DFT results

Calculations on MgRh6P4 in P-6m2 (+2% biaxial strain in the (0001) plane, other dimensions held) with r2SCAN yield a mean distance to the nearest neighbour of 2.447 Å, a shortest distance from Mg to its first shell of neighbours of 2.910 Å and a longest distance from Mg to its first shell of neighbours of 2.964 Å.

Calculations on orthorhombic GeO<sub>2</sub> (germanium oxide) in #20 with PBEsol yield a longest distance from O to its first shell of neighbours of 1.756 Å.

Calculations on monoclinic PtNi<sub>3</sub>SiGe<sub>3</sub> in #6 (-3.6% (001) biaxial strain) with PBEsol yield a volume of 13.2 Å³ per atom.

With PBE, we obtain for monoclinic Ti<sub>2</sub>MoIrSi<sub>4</sub> in #6 an energy of formation of -0.51 eV per atom.

Calculations on Ti3Sn in Cmcm (+1% uniaxial strain along [010]) with r2SCAN yield a density of states within about 0.2 eV of the Fermi level of 0.851 states/eV per atom, an energy relative to the unstrained cell of 0.580 meV/atom and a uniaxial stress, positive in tension of 1.443 GPa.

Calculations on Ga2AlAs3 in Imm2 (-1.6% biaxial strain in the (001) plane) with GFN1-xTB (tight binding) yield an energy relative to the unstrained cell of 3.235 meV/atom and a mean in-plane stress, positive in tension of -1.434 GPa.

Calculations on CdSnO2 in P4mm (at 3 GPa) with rev-vdW-DF2 yield a mean electron mass of 0.35 electron masses.

Calculations on cubic Gd<sub>3</sub>YNi<sub>4</sub>Sb<sub>4</sub> in #215 (external pressure of 12 GPa) with HSEsol yield a net moment of 1.75 μB per atom.

With PBEsol, we obtain for Fe3PtNi8 in Pmmm (+1.5% biaxial strain in the (100) plane) a density of states within about 0.4 eV of the Fermi level of 0.920 states/eV per atom, a spin polarisation near the Fermi level of -55.36 %, a largest spin moment on one atom of 2.907 μB, an energy relative to the unstrained cell of 4.141 meV/atom and a mean in-plane stress, positive in tension of 3.950 GPa.

Calculations on orthorhombic MgZnSe<sub>2</sub> in #65 with PBE yield a lowest optical phonon at the zone centre (negative if imaginary) of 27.50 cm⁻¹.

With PBE, we obtain for TaW2MoP4 in Pmm2 a longest distance from W to its first shell of neighbours of 2.502 Å.

With PBEsol, we obtain for Ge2SbGaTe5 in P3m1 (+3% biaxial strain in the (0001) plane, other dimensions held) (remark: doubtful) a density of states within about 0.2 eV of the Fermi level of 0.256 states/eV per atom.